First-principles data

Compound & Symmetry & Functional & Remark & Result \\
\hline
Ta$_{2}$NbGe$_{6}$ & C222 & MACE-MPA-0 (machine-learned potential) & - & shear modulus (Hill average) 116.3 GPa; Young's modulus (Hill average) 288.5 GPa; highest zone-centre vibration of the computed cell 248.2 cm⁻¹; energy of mixing from TaGe2 and NbGe2 in the P3212 structure -0.504 meV/atom \\
In$_{3}$Al$_{4}$GaAs$_{8}$ & Amm2 & PET-OMAD-S (machine-learned potential) & - & shear modulus (Hill average) 30.05 GPa; Young's modulus (Hill average) 77.47 GPa; highest zone-centre vibration of the computed cell 346.9 cm⁻¹; energy of mixing from In3Ga5As8 and In3Al5As8 in the Amm2 structure 0.092 meV/atom \\
TlInP$_{2}$ & R3m & SevenNet-l3i5 (machine-learned potential) & - & shear modulus (Hill average) 28.94 GPa; Young's modulus (Hill average) 71.35 GPa; elastic constant C11 88.64 GPa; elastic constant C12 26.87 GPa; elastic constant C13 20.25 GPa; elastic constant C33 88.73 GPa \\
GaBSbP & I212121 & PET-OMat-S (machine-learned potential) & - & shear modulus (Hill average) 52.53 GPa; Young's modulus (Hill average) 130.7 GPa; highest zone-centre vibration of the computed cell 619.9 cm⁻¹; energy of mixing from GaBP2 and GaBSb2 in the P-4m2 structure 29.78 meV/atom; Poisson's ratio (Hill average) 0.243; Vickers hardness (empirical estimate) 7.932 GPa \\
Si2SnGe & P-4m2 & r²SCAN & - & shear modulus (Hill average) 50.34 GPa; Young's modulus (Hill average) 122.8 GPa; energy of mixing from SiSn and SiGe in the F-43m structure 41.08 meV/atom; Poisson's ratio (Hill average) 0.220; longitudinal speed of sound in a polycrystal 5.760 km/s; transverse speed of sound in a polycrystal 3.451 km/s \\
ScSi2TaO8 & I-4m2 & LDA & - & shear modulus (Hill average) 113.2 GPa; Young's modulus (Hill average) 294.3 GPa; elastic constant C11 462.6 GPa; elastic constant C12 86.76 GPa \\
In$_{4}$NPAs$_{2}$ & Cm & PBE & doubtful & shear modulus (Hill average) 26.87 GPa; Young's modulus (Hill average) 70.22 GPa; Poisson's ratio (Hill average) 0.307; Vickers hardness (empirical estimate) 4.057 GPa; longitudinal speed of sound in a polycrystal 4.203 km/s; transverse speed of sound in a polycrystal 2.219 km/s \\
La$_{4}$Hf$_{2}$ZrO$_{12}$ & R$\bar{3}$ & MACE-MPA-0 (machine-learned potential) & - & shear modulus (Hill average) 70.95 GPa; Young's modulus (Hill average) 182.7 GPa; elastic constant C11 287.5 GPa; elastic constant C12 131.8 GPa; elastic constant C13 90.11 GPa; elastic constant C33 161.7 GPa \\
Co4AgPd3 & R-3m & MACE-MPA-0 (machine-learned potential) & - & shear modulus (Hill average) 70.77 GPa; Young's modulus (Hill average) 185.6 GPa; elastic constant C11 280.7 GPa; elastic constant C12 126.2 GPa; elastic constant C13 90.20 GPa; elastic constant C33 297.2 GPa \\
Bi$_{2}$SeS$_{2}$ & Pm & PET-OMat-S+D3(BJ) (machine-learned potential) & - & shear modulus (Hill average) 16.98 GPa; Young's modulus (Hill average) 43.40 GPa; highest zone-centre vibration of the computed cell 250.4 cm⁻¹; energy of mixing from Bi2S3 and Bi2Se3 in the R-3m structure 10.12 meV/atom \\
CuSn$_{4}$ & Ccce & MACE-MPA-0 (machine-learned potential) & - & shear modulus (Hill average) 9.44 GPa; Young's modulus (Hill average) 26.62 GPa; Poisson's ratio (Hill average) 0.409; longitudinal speed of sound in a polycrystal 2.914 km/s; transverse speed of sound in a polycrystal 1.141 km/s; elastic Debye temperature 132.3 K \\
Hg$_{4}$TeS$_{3}$ & P$\bar{4}$3m & PET-OMat-S (machine-learned potential) & - & shear modulus (Hill average) 14.70 GPa; Young's modulus (Hill average) 39.66 GPa; highest zone-centre vibration of the computed cell 224.6 cm⁻¹; energy of mixing from HgTe and HgS in the F-43m structure 20.16 meV/atom; Poisson's ratio (Hill average) 0.349; longitudinal speed of sound in a polycrystal 2.955 km/s \\